Simulation summary

At the DD-r²SCANH with spin-orbit coupling level, CsBa2SnS4Cl (#14) (cell and ions relaxed in r2SCAN+rVV10) shows a calculated direct band gap of 4.67 eV. At the r²SCAN+D3 level, alpha-SrSiO3 (C2/c) shows a calculated direct band gap of 5.43 eV.